First-principles data

At the r2SCAN, against HSE06's band edges level, a V_O center in rhombohedral perovskite praseodymium aluminate (remark: 4f levels left out) shows a O vacancy's donor level below the conduction-band bottom of 1.45 eV and a defect's deepest level, from the nearer band edge of 1.93 eV. At the r2SCAN, against HSE06's band edges level, a V_O center in lanthanum aluminate (space group I4/mcm, No. 140) shows a O vacancy's donor level below the conduction-band bottom of 1.03 eV and a defect's deepest level, from the nearer band edge of 1.44 eV. According to r2SCAN, against HSE06's band edges, a V_O center in La3Sc5O12 (space group Pm, No. 6) has a O vacancy's donor level below the conduction-band bottom of 1.65 eV, a defect's acceptor level, above the valence-band top of 4.88 eV and a defect's deepest level, from the nearer band edge of 2.39 eV. At the r2SCAN, against HSE06's band edges level, O vacancy in BaAl2O4 (space group P6322) shows a O vacancy's donor level below the conduction-band bottom of 2.27 eV and a defect's deepest level, from the nearer band edge of 2.69 eV. At the r2SCAN, against HSE06's band edges level, a V_O center in CaYScO4 (space group Pnma, No. 62) shows a O vacancy's donor level below the conduction-band bottom of 0.80 eV. At the r2SCAN, against HSE06's band edges level, O vacancy in Y2Zr2O7 (space group Fd-3m) shows a O vacancy's donor level below the conduction-band bottom of 1.12 eV and a defect's deepest level, from the nearer band edge of 1.18 eV. At the r2SCAN, against HSE06's band edges level, a V_O center in CaNdScO4 (space group Pnma, No. 62) (remark: 4f levels left out) shows a O vacancy's donor level below the conduction-band bottom of 0.59 eV and a defect's deepest level, from the nearer band edge of 1.54 eV. At the r2SCAN, against HSE06's band edges level, a V_O center in HfSnO4 (space group Cmmm, No. 65) shows a O vacancy's donor level below the conduction-band bottom of 1.60 eV, a defect's deepest level, from the nearer band edge of 1.60 eV and a defect's acceptor level, above the valence-band top of 4.09 eV.